Simulation summary

Task: estimate the r2SCAN meta-GGA result for CaZnAl in Pnma, #62.
Answer: formation energy -0.3 eV per atom

Task: estimate the r2SCAN+U+rVV10 result for NaCrCl3 in I4/mcm.
Answer: formation energy -1.6 eV per atom

Task: estimate the r2SCAN+rVV10 result for CaTa2F12 in P2/m, #10.
Answer: formation energy -3.7 eV per atom

Q: What does r2SCAN meta-GGA give for Ni2SnGe in Pmmn, #59?
A: The density is 8.37 g/cm³, the cohesive energy is 4.33 eV/atom and the states at Fermi level is 0.47 per eV per atom.

Q: What does r2SCAN meta-GGA give for Sr6CoInSi in Immm?
A: The volume is 37 Å³ per atom.

In experiments on TlAg3Se2 (phase not stated), the formation enthalpy is -113.5 kJ/mol, or -0.1961 eV/atom (298 K, EMF).
Task: estimate the DFT (PBE) result for TlAg3Se2 in C2/m, #12.
Answer: formation energy -0.2 eV per atom

Task: estimate the r2SCAN meta-GGA result for Sc2Pd3AgSi4 in P4/nmm.
Answer: magnetic moment 0.0 μB per atom

Task: estimate the r2SCAN meta-GGA result for RhZn2 in I4_1/amd, #141.
Answer: magnetic moment 0.0 μB per atom

Task: estimate the r2SCAN meta-GGA result for ZnCrSe2 in P3m1, #156.
Answer: density 5.33 g/cm³, energy above competing phases 164 meV/atom, cohesive energy 3.13 eV/atom and states at Fermi level 0.59 per eV per atom

Q: What does r2SCAN+rVV10 give for Hf5Sn2Te3Se9 in Cm, #8?
A: The volume is 28 Å³ per atom.

Task: estimate the r2SCAN meta-GGA result for Li4CuZnO4 in Pmm2, #25.
Answer: density 3.88 g/cm³, energy above competing phases 75 meV/atom and cohesive energy 3.94 eV/atom

Task: estimate the HSE06 hybrid DFT result for BaAlPbH in P3m1, #156.
Answer: calculated least direct gap 0.78 eV, density 6.18 g/cm³ and energy above competing phases -35 meV/atom

Q: What does r2SCAN meta-GGA give for Cs2Zr2O5 in P-6m2?
A: The formation energy is -3.0 eV per atom.

Q: What does DFT (PBEsol) give for Sm2Mg5Ni2Cd in C2/m (remark: 4f moments left out)?
A: The magnetic moment is 0.0 μB per atom.

Task: estimate the r2SCAN+U, with Eu²⁺ and U = 5 eV result for Eu2SiO4 in P-3m1.
Answer: band gap with the 4f electrons by r2SCAN+U 1.46 eV

Task: estimate the r2SCAN meta-GGA result for LiMgVO4 in Cmcm, #63.
Answer: bulk modulus 105 GPa